{"compound": "tetragonal Ca₂AuZn₄Si₃", "space_group": "P4̄m2", "system": "Hf_Ca, 1 of 8 replaced", "method": "DFT-r2SCAN", "unit-cell edge length a [Å]": 4.085, "lattice parameter c [Å]": 10.67, "average of the 16 shortest interatomic distances from the doping site [Å]": 3.195, "volumetric strain based on volume per atom [%]": -1.466}
{"compound": "(001) tetragonal U₂RhC₂ surface", "space_group": "I4/mmm", "system": "6.2 Å thick", "method": "optB86b-vdW", "total magnetic moment per atom [μB per atom]": 0.45}
{"compound": "Ru2CoAl3", "space_group": "I4/mmm", "method": "DFT-HSE06", "mean density of states in a window of roughly ±0.4 eV centred on E_F [states/eV per atom]": 0.356, "G_Hill [GPa]": 135.2, "VRH Young's modulus [GPa]": 335.4, "second-order elastic constant C11 [GPa]": 399.5, "second-order elastic constant C12 [GPa]": 118.9, "second-order elastic constant C13 [GPa]": 126.6}
{"compound": "trigonal CaMgTeSO₈", "space_group": "P3m1", "method": "vdW-DF3-opt1", "electron effective mass [m0]": 0.54}
{"compound": "(110) cubic LiZrRhPb surface", "space_group": "F4̄3m", "system": "9.2 Å thick", "method": "DFT-HSE06", "CBM depth below vacuum [eV]": 2.91}
{"compound": "tetragonal ordered Sc₄FeIn₀.₅Ga₂.₅", "space_group": "I4/mmm", "method": "DFT-r2SCAN", "cell volume per atom [Å³/atom]": 18.1}
{"compound": "Y8FeGa2", "space_group": "C2/m", "method": "DFT-r2SCAN", "ΔH_f [eV per atom]": -0.19}
{"compound": "rhombohedral cesium hexafluorobromate", "space_group": "R3̄", "method": "DFT-r2SCAN", "remark": "doubtful", "electron effective mass [m0]": 3.28}